a SiH2CH3 adsorbate on Si-terminated NiSi2(111) bearing 9.5 Cl atoms nm⁻² (slab cell with a surface area of 1.15 nm²) was studied in RPBE//rev-vdW-DF2 (remark: the same calculation in rev-vdW-DF2 missed its lab check on clean surfaces; the surface itself rearranges; the layer rearranges into a higher form than its reference, and a lower one may exist), where its formation energy referenced to gas-phase CH4, SiH4 and H2 equals 2.06 eV and its coverage-induced change in adsorption energy from the clean surface (positive if weaker) equals 1.99 eV.
Within HISS, Co substituting for Al in rhombohedral perovskite LaAlO3 (net magnetization 1 μB (q = +1), 0 μB (q = 0)) is found to have a mass-weighted structural difference ΔQ = (Σ m_i ΔR_i²)^½ between charge states +1 and 0 of 1.37 amu^½ Å and a maximum atomic displacement between charge states +1 and 0 of 0.05 Å.